DFT results

At the PET-OMat-S (machine-learned potential) level, Ru9MoNb2 (space group P4/mmm) (under biaxial strain of -4.5% in the (110) plane) shows an E(ε) − E(0) of 104.3 meV per atom and an average in-plane stress (tensile positive) of -27.09 GPa.
According to PBE, ZrO2 (space group Pca21) (-3.6% biaxial strain in the (100) plane) has an E(ε) − E(0) of 36.84 meV per atom and an average in-plane stress (tensile positive) of -13.60 GPa.
According to r2SCAN, beta-HGaO2 (under biaxial strain of +1% in the (001) plane) has an E(ε) − E(0) of 1.629 meV per atom and an average in-plane stress (tensile positive) of 3.226 GPa.
At the rigid-ion Morse (force field) level, Ba2ZrTiO6 (space group P4/mmm) (+2.4% biaxial strain in the (001) plane, other dimensions held) shows an E(ε) − E(0) of 18.39 meV per atom and an average in-plane stress (tensile positive) of 8.324 GPa.